DFT results

FrRb3S2 (P-4m2)
functional: r2SCAN+rVV10 shifted to the HSE06 gap
refractive index in the long-wavelength limit: 1.83
optical permittivity ε_opt: 3.36
refractive index at 589 nm: 1.92
long-wavelength refractive-index anisotropy: 0.003
Δn at 589 nm: 0.004
direct absorption edge (α = 1 μm⁻¹): 3.23 eV

TaMgF6 (P-1)
functional: r2SCAN shifted to the HSE06 gap
refractive index in the long-wavelength limit: 1.47
optical permittivity ε_opt: 2.17
refractive index at 589 nm: 1.49
long-wavelength refractive-index anisotropy: 0.009
Δn at 589 nm: 0.013
direct absorption edge (α = 1 μm⁻¹): 2.40 eV

VRb3TeSe3 (R3m)
functional: r2SCAN+rVV10 shifted to the HSE06 gap
refractive index in the long-wavelength limit: 2.30
optical permittivity ε_opt: 5.31
refractive index at 589 nm: 2.98
long-wavelength refractive-index anisotropy: 0.021
Δn at 589 nm: 0.041
direct absorption edge (α = 1 μm⁻¹): 2.09 eV

K2Cd(SeO4)2·2H2O (P-1)
functional: r2SCAN shifted to the HSE06 gap
refractive index in the long-wavelength limit: 1.63
optical permittivity ε_opt: 2.64
refractive index at 589 nm: 1.64
long-wavelength refractive-index anisotropy: 0.021
Δn at 589 nm: 0.022
Vd: 54

LuO2H2Cl (Pnma)
functional: r2SCAN+rVV10 shifted to the HSE06 gap
refractive index in the long-wavelength limit: 1.83
optical permittivity ε_opt: 3.35
refractive index at 589 nm: 1.85
long-wavelength refractive-index anisotropy: 0.054
Δn at 589 nm: 0.056
Vd: 56

C20H15NO3 (P-1)
functional: r2SCAN+rVV10 shifted to the HSE06 gap
refractive index in the long-wavelength limit: 1.92
optical permittivity ε_opt: 3.69
refractive index at 589 nm: 2.05
long-wavelength refractive-index anisotropy: 0.425
Δn at 589 nm: 0.548
Vd: 6.7

BaMg2F7 (Cmmm)
functional: r2SCAN shifted to the HSE06 gap
refractive index in the long-wavelength limit: 1.81
optical permittivity ε_opt: 3.27
refractive index at 589 nm: 2.13
long-wavelength refractive-index anisotropy: 0.509
Δn at 589 nm: 1.632
direct absorption edge (α = 1 μm⁻¹): 1.85 eV

C28H26Cl6N4Pt (P-1)
functional: r2SCAN+rVV10 shifted to the HSE06 gap
refractive index in the long-wavelength limit: 1.92
optical permittivity ε_opt: 3.68
refractive index at 589 nm: 2.01
long-wavelength refractive-index anisotropy: 0.418
Δn at 589 nm: 0.505
Vd: 12

WHBr6 (P-1)
functional: r2SCAN+U+rVV10 shifted to the HSE06 gap
refractive index in the long-wavelength limit: 2.51
optical permittivity ε_opt: 6.30
refractive index at 589 nm: 2.53
long-wavelength refractive-index anisotropy: 0.528
Δn at 589 nm: 0.292
direct absorption edge (α = 1 μm⁻¹): 1.26 eV

FeOCl-type ZrNBr
functional: r2SCAN+rVV10 shifted to the HSE06 gap
refractive index in the long-wavelength limit: 2.29
optical permittivity ε_opt: 5.22
refractive index at 589 nm: 2.40
long-wavelength refractive-index anisotropy: 0.275
Δn at 589 nm: 0.351
Vd: 14

SnGe3Se4 (Pmn2_1)
functional: r2SCAN+rVV10 shifted to the HSE06 gap
refractive index in the long-wavelength limit: 2.94
optical permittivity ε_opt: 8.64
refractive index at 589 nm: 3.47
long-wavelength refractive-index anisotropy: 0.734
Δn at 589 nm: 1.325
direct absorption edge (α = 1 μm⁻¹): 1.76 eV

CaP (P-62m)
functional: r2SCAN shifted to the HSE06 gap
refractive index in the long-wavelength limit: 2.71
optical permittivity ε_opt: 7.33
refractive index at 589 nm: 3.15
long-wavelength refractive-index anisotropy: 0.589
Δn at 589 nm: 0.898
direct absorption edge (α = 1 μm⁻¹): 1.86 eV

Ag2CoPdF6 (P-1)
functional: r2SCAN+U shifted to the HSE06 gap
refractive index in the long-wavelength limit: 1.87
optical permittivity ε_opt: 3.52
refractive index at 589 nm: 1.96
long-wavelength refractive-index anisotropy: 0.085
Δn at 589 nm: 0.131
Vd: 11

Hg2MgTe3 (Cmc2_1)
functional: r2SCAN+rVV10 shifted to the HSE06 gap
refractive index in the long-wavelength limit: 2.90
optical permittivity ε_opt: 8.40
refractive index at 589 nm: 3.27
long-wavelength refractive-index anisotropy: 0.016
Δn at 589 nm: 0.035
direct absorption edge (α = 1 μm⁻¹): 1.18 eV

β-SbBr3
functional: r2SCAN+rVV10 shifted to the HSE06 gap
refractive index in the long-wavelength limit: 2.18
optical permittivity ε_opt: 4.74
refractive index at 589 nm: 2.29
long-wavelength refractive-index anisotropy: 0.134
Δn at 589 nm: 0.164
Vd: 14
observed: SbBr3 (phase not stated): refractive index 1.74 (at 589 nm), size of the birefringence 0.05 (at 589 nm)

WPbLiF8 (I-4)
functional: r2SCAN+U shifted to the HSE06 gap
refractive index in the long-wavelength limit: 1.68
optical permittivity ε_opt: 2.84
refractive index at 589 nm: 1.71
long-wavelength refractive-index anisotropy: 0.066
Δn at 589 nm: 0.070
Vd: 36

Pb2LuAl3O8 (Pn-3m)
functional: r2SCAN shifted to the HSE06 gap
refractive index in the long-wavelength limit: 1.92
optical permittivity ε_opt: 3.67
refractive index at 589 nm: 1.96
Vd: 28
direct absorption edge (α = 1 μm⁻¹): 4.41 eV
calculated absorption onset energy minus bandgap: 0.35 eV

Sn2Fr3Br7 (I4/mmm)
functional: r2SCAN+rVV10 shifted to the HSE06 gap
refractive index in the long-wavelength limit: 2.25
optical permittivity ε_opt: 5.05
refractive index at 589 nm: 2.50
long-wavelength refractive-index anisotropy: 0.255
Δn at 589 nm: 0.245
direct absorption edge (α = 1 μm⁻¹): 1.32 eV

NpCoHgO6 (P-31c)
functional: r2SCAN+U shifted to the HSE06 gap
refractive index in the long-wavelength limit: 2.46
optical permittivity ε_opt: 6.05
refractive index at 589 nm: 2.75
long-wavelength refractive-index anisotropy: 0.214
Δn at 589 nm: 0.366
direct absorption edge (α = 1 μm⁻¹): 2.08 eV

C10H18Cl4CoN2O2 (P-1)
functional: r2SCAN+rVV10 shifted to the HSE06 gap
refractive index in the long-wavelength limit: 1.63
optical permittivity ε_opt: 2.64
refractive index at 589 nm: 1.64
long-wavelength refractive-index anisotropy: 0.122
Δn at 589 nm: 0.130
Vd: 51

TaK3Po3Se (R3m)
functional: r2SCAN shifted to the HSE06 gap + spin-orbit coupling
refractive index in the long-wavelength limit: 2.51
optical permittivity ε_opt: 6.30
refractive index at 589 nm: 2.74
long-wavelength refractive-index anisotropy: 0.220
Δn at 589 nm: 0.120
direct absorption edge (α = 1 μm⁻¹): 1.26 eV

SrMnTiP3O12 (Cc)
functional: r2SCAN+U shifted to the HSE06 gap
refractive index in the long-wavelength limit: 1.78
optical permittivity ε_opt: 3.18
refractive index at 589 nm: 1.84
long-wavelength refractive-index anisotropy: 0.053
Δn at 589 nm: 0.059
Vd: 15

ScCe2Cs3Te6 (C2/m)
functional: r2SCAN+rVV10 shifted to the HSE06 gap
refractive index in the long-wavelength limit: 2.29
optical permittivity ε_opt: 5.25
refractive index at 589 nm: 2.43
long-wavelength refractive-index anisotropy: 0.104
Δn at 589 nm: 0.146
direct absorption edge (α = 1 μm⁻¹): 3.48 eV

KBa2NpO5 (Immm)
functional: r2SCAN shifted to the HSE06 gap
refractive index in the long-wavelength limit: 1.87
optical permittivity ε_opt: 3.50
refractive index at 589 nm: 1.91
long-wavelength refractive-index anisotropy: 0.080
Δn at 589 nm: 0.084
Vd: 33

TiOCl (Pmmn)
functional: r2SCAN+U+rVV10 shifted to the HSE06 gap
refractive index in the long-wavelength limit: 1.97
optical permittivity ε_opt: 3.88
refractive index at 589 nm: 2.03
long-wavelength refractive-index anisotropy: 0.063
Δn at 589 nm: 0.089
direct absorption edge (α = 1 μm⁻¹): 3.04 eV

C9H6Br3N (P-1)
functional: r2SCAN+rVV10 shifted to the HSE06 gap
refractive index in the long-wavelength limit: 1.90
optical permittivity ε_opt: 3.60
refractive index at 589 nm: 1.96
long-wavelength refractive-index anisotropy: 0.502
Δn at 589 nm: 0.581
Vd: 18

delafossite FeAgO2 (R-3m)
functional: r2SCAN+U shifted to the HSE06 gap
refractive index in the long-wavelength limit: 2.46
optical permittivity ε_opt: 6.07
refractive index at 589 nm: 2.66
long-wavelength refractive-index anisotropy: 0.107
Δn at 589 nm: 0.154
direct absorption edge (α = 1 μm⁻¹): 2.79 eV

GaSiTe (R-3m)
functional: r2SCAN+rVV10 shifted to the HSE06 gap
refractive index in the long-wavelength limit: 3.09
optical permittivity ε_opt: 9.56
refractive index at 589 nm: 3.52
long-wavelength refractive-index anisotropy: 0.093
Δn at 589 nm: 0.008
direct absorption edge (α = 1 μm⁻¹): 2.44 eV

InNbP2O12S (Cc)
functional: r2SCAN shifted to the HSE06 gap
refractive index in the long-wavelength limit: 1.71
optical permittivity ε_opt: 2.93
refractive index at 589 nm: 1.75
long-wavelength refractive-index anisotropy: 0.039
Δn at 589 nm: 0.047
Vd: 26

Ba2VOF6 (Cc)
functional: r2SCAN+U shifted to the HSE06 gap
refractive index in the long-wavelength limit: 1.63
optical permittivity ε_opt: 2.67
refractive index at 589 nm: 1.65
long-wavelength refractive-index anisotropy: 0.152
Δn at 589 nm: 0.167
Vd: 52

YPb2TlCl8 (P2/m)
functional: r2SCAN shifted to the HSE06 gap + spin-orbit coupling
refractive index in the long-wavelength limit: 1.94
optical permittivity ε_opt: 3.78
refractive index at 589 nm: 2.01
long-wavelength refractive-index anisotropy: 0.065
Δn at 589 nm: 0.069
Vd: 19

MoCd2LiF8 (Cmmm)
functional: r2SCAN+U shifted to the HSE06 gap
refractive index in the long-wavelength limit: 1.56
optical permittivity ε_opt: 2.44
refractive index at 589 nm: 1.58
long-wavelength refractive-index anisotropy: 0.034
Δn at 589 nm: 0.036
Vd: 52